{"compound": "Sn2GeBr6", "space_group": "R-3m, no. 166", "method": "r2SCAN+rVV10", "calculated density [g cm⁻³]": 4.54, "formation energy with respect to competing phases [meV/atom]": 50, "atomization energy per atom [eV/atom]": 2.90}
{"compound": "Li2HPO4", "space_group": "Pmn2_1, no. 31", "method": "a learned potential, on a structure that the potential relaxed and DFT didn't", "MLIP-relaxed volume (no DFT relaxation) [Å^3/atom]": 9.72, "MLFF formation energy E_form of the MLFF-optimised structure without DFT re-optimisation [eV/atom]": -2.367, "energy relative to competing phases from a machine-learning potential, on a geometry optimized with the potential but not with DFT [meV/atom]": 29}